Computed values

Task: estimate the r²SCAN result for Cu2B2Se3S in C2.
Answer: constant-volume specific heat capacity at 298 K 0.399 J/g·K

Task: estimate the r²SCAN+rVV10 result for tetragonal Tl₅Hg₂I₄Br₅ in I4/mcm.
Answer: constant-volume specific heat capacity at 298 K 0.169 J/g·K